magnesium zirconium sulfide MgZrS2 in P6_3/mmc, hexagonal, using the MgZrSe2 cell parameters | vdW-DF2 | calculated minimum direct energy gap: 0.528 eV
SnSiO4 in P312, -1.5% biaxial strain in the (0001) plane | HSE06 (remark: doubtful: the cell's symmetry or starting geometry may have kept it from a lower structure) | calculated band-gap energy: 3.72 eV
BaSiO3 in P212121, -3.6% biaxial strain in the (100) plane | CHGNet 0.3.0 (machine-learned potential) | volume per atom: 16.0 Å3/atom
Nb-W-Mo compound NbW4Mo in C2/m, monoclinic | HSE06 | calculated band-gap energy: 0.00 eV
SrBaTe2O8 in P-3m1, trigonal | DD-r2SCANH | calculated band-gap energy: 6.76 eV
Nb-Ir-Co compound NbIr2Co in P4/mmm, tetragonal | PBEsol | volume per atom: 13.7 Å3/atom
Fe2Pd7 in P-31m | MACE-MPA-0 (machine-learned potential) | bulk modulus B_0: 161 GPa
Ti3Co2NiSi3 in Cm | PET-OMat-S (machine-learned potential) | volume per atom: 14.7 Å3/atom
Ta2Li2Se3S in P3m1, trigonal | LDA | electron effective mass: 0.45 m_0
V2Hf2C3N in R-3m, rhombohedral | vdW-DF2 | DOS within ~0.2 eV of E_F: 0.332 states/eV per atom
GeClBr in C2/m, monoclinic, at p = 4 GPa | HSE06 | calculated band-gap energy: 2.93 eV
CaAu4Hg2 in I4/mmm | WC | DOS within ~0.2 eV of E_F: 0.269 states/eV per atom